Compound, Space group, Case, Theory, Remark, Calculated band gap [eV], experiment
V3MoC4, "Imma, no. 74", -, revTPSS, -, 0.00, -
GeSi7, "R-3m, no. 166", biaxially strained by +2.4% in the (0001) plane, GGA-PBEsol, -, 0.00, -
PdF2-type NiF2, Pa-3, spins parallel, HSE, -, 5.81, NiF2 (P42/mnm): band gap 9.0 eV
permingeatite (Cu3SbSe4), -, +1% uniaxial strain parallel to [001], optB88-vdW, -, 0.00, unstrained Cu3SbSe4 (I-42m): band gap 0.31 eV (298 K)
Ni2Se3, R-3, -1% biaxial strain in the (0001) plane, HSE, -, 0.00, -
zirconium trisulfide, "Cmcm, no. 63", +1% uniaxial strain parallel to [001], EV93, -, 1.36, "unstrained ZrS3 (ZrSe3 type, P21/m): optical gap 2.08 eV (single crystal, indirect exciton gap, E perpendicular to b, optical absorption)"
Cu2Ni3Sn2, "C2/m, no. 12", under an applied pressure of 3 GPa, GGA-PBEsol, -, 0.00, -
laitakarite (Bi4Se3), R-3m, +1.2% uniaxial strain along [11-20], rVV10, -, 0.00, -
FeBiTe, "P21/c, no. 14", -, GGA-PBEsol, -, 0.17, -
Pd5Cu3, "P4/mmm, no. 123", -, r2SCAN+SOC, -, 0.00, -
In2Al2STe3, P3m1, on the lattice of In2Ga2STe3, rev-vdW-DF2, -, 0.34, -
MgCdSeTe, "P3m1, no. 156", -, HSE, -, 1.79, -
Zr3Se2Te4, "P-3m1, no. 164", biaxially strained by -1.5% in the (0001) plane, r2SCAN+D3(BJ), -, 0.00, -
Cs2AgAuS2, "Ama2, no. 40", -, HISS+SOC, -, 1.24, -
Ba3Ga2Ge2, Immm, -, SCAN+rVV10, -, 0.00, -
YSc3AlN5, "Imm2, no. 44", -, r²SCAN, -, 0.67, -
ScB2N3, "P63/m, no. 176", fixed AlB2N3 cell, r2SCAN+rVV10, -, 2.15, -
BaCu2Bi4, "Cmmm, no. 65", biaxially strained by +1.6% in the (010) plane, TM, -, 0.00, -
LaAgPb2Al, "I-4m2, no. 119", fixed LaAgGa2Al cell, HSE, -, 0.00, -
BaNa2GeSSe3, "Cm, no. 8", -, GGA-PBEsol, -, 1.54, -
Zr4Rh4SbAs3, "P-43m, no. 215", -, PBEsol0, -, 2.25, -
Fr2PdF5, "P4/mmm, no. 123", -, MS-B86bl, -, 0.00, -
PbBi2HfO6, R3, on the lattice of CaBi2HfO6, r2SCANh, -, 3.09, -
Pb3Zn3S2Se4, "P3m1, no. 156", fixed Hg3Zn3S2Se4 cell, SCAN0, -, 1.89, -
ErLi2Au3, "P4/mmm, no. 123", fixed LaLi2Au3 cell, HSEsol, -, 0.00, -
InGa5Te3Se3, "Cm, no. 8", biaxially strained by -0.5% in the (001) plane, r2SCAN+D3(BJ), -, 1.31, -
HfZr3Se12, Cm, +3% uniaxial strain along [010], vdW-DF-cx, -, 0.62, -
RaCrS2, "P4/nmm, no. 129", biaxially strained by +3% in the (001) plane, HSE, doubtful, 0.81, -
zirconium molybdate, "P-3m1, no. 164", +2% uniaxial strain parallel to [1-100], AK13, -, 3.68, -
UPt4B, "P6/mmm, no. 191", biaxially strained by +1% in the (11-20) plane, HSE, -, 0.00, -
YNi4Si6, "I-42m, no. 121", fixed YRu4Si6 cell, vdW-DF-cx, -, 0.00, -
PbLaAlS4, "P21/m, no. 11", fixed BaLaAlS4 cell, HSE, -, 3.13, -